crystal; symmetry; system; functional; remark; result
In2CuMnS4; I-42m; neutral In vacancy, 32-atom cell; HISS; -; "net spin magnetic moment per cell 19.72 μ_B; largest local spin magnetic moment μ_spin 4.467 μ_B"
Bi2MgSrCs2; No. 115; neutral Sr-on-Cs antisite (Sr_Cs), 24-atom cell; r2SCAN+D4; doubtful; "net spin magnetic moment per cell 0.090 μ_B; largest local spin magnetic moment μ_spin 0.018 μ_B"
Fe3Ge; Pm-3m; As substituting for Ge, 1 in 8; N12; doubtful; net spin magnetic moment per cell 48.67 μ_B
Ga4InAgTe8; No. 5; substitutional Cd on the Ga site (Cd_Ga) (site 2 of 3), 25% Cd; HSE; doubtful: a missing or small moment may come from starting with too little spin, or none; "net spin magnetic moment per cell 0.000 μ_B; largest local spin magnetic moment μ_spin 0.000 μ_B"
Cu2ZnSnS4; I-42m; Fe substituting for Sn, 1 in 4; r2SCAN+rVV10; -; "net spin magnetic moment per cell 4.022 μ_B; largest local spin magnetic moment μ_spin 3.586 μ_B"
NiMg7O8; No. 123; neutral O vacancy (V_O) (site 3 of 4), 32-atom cell; HLE17; -; "net spin magnetic moment per cell 4.003 μ_B; largest local spin magnetic moment μ_spin 1.485 μ_B"
ZnBa2Si2O7; No. 15; substitutional H on the O site (H_O) (site 4 of 4), 1 in 14; r2SCAN-L; -; "net spin magnetic moment per cell 1 μ_B; largest local spin magnetic moment μ_spin 0.209 μ_B"
SrCa5O6; C2/m; Na substituting for Ca (site 1 of 3), 1 in 15; DD-RSH-CAM; doubtful; net spin magnetic moment per cell 1 μ_B
IrMgRbCl6; No. 149; neutral interstitial F atom (F_i), 27-atom cell; AM05; -; "net spin magnetic moment per cell 0.994 μ_B; largest local spin magnetic moment μ_spin 0.266 μ_B"
MnTiO4; No. 66; neutral Mn vacancy (V_Mn), 36-atom cell; HISS; doubtful: a reported test of magnetic order or of stability may not show what is said of it; net spin magnetic moment per cell 11 μ_B
WMoO6; No. 99; substitutional vanadium on the W site, 1 in 4; r²SCAN; doubtful; "net spin magnetic moment per cell 0.111 μ_B; largest local spin magnetic moment μ_spin 0.014 μ_B"
iron disilicide; No. 64; substitutional Na on the Si site (Na_Si) (site 1 of 2), 1 in 16; EV93; doubtful; "net spin magnetic moment per cell 0.915 μ_B; largest local spin magnetic moment μ_spin 0.305 μ_B"
HfS3; P21/m; Rh substituting for Hf, 1 in 8; DFT-LDA; doubtful: the moment doesn't fit the electron count, so bands are partly filled on this k-mesh; "net spin magnetic moment per cell 0.731 μ_B; largest local spin magnetic moment μ_spin 0.138 μ_B"
wurtzite gallium(III) arsenide; No. 186; substitutional Pt on the Ga site (Pt_Ga), 4.17% Pt; r²SCAN; doubtful: the moment doesn't fit the electron count, so bands are partly filled on this k-mesh; "net spin magnetic moment per cell 1.25 μ_B; largest local spin magnetic moment μ_spin 0.335 μ_B"
MnCuCs2Cl6; No. 139; neutral interstitial H atom (H_i), 30-atom cell; OFR2; -; "net spin magnetic moment per cell 13 μ_B; largest local spin magnetic moment μ_spin 4.281 μ_B"
wolframite-type gallium tantalate; -; substitutional Re on the Ta site (Re_Ta), 1 in 4; vdW-DF2; -; "net spin magnetic moment per cell 2 μ_B; largest local spin magnetic moment μ_spin 1.318 μ_B"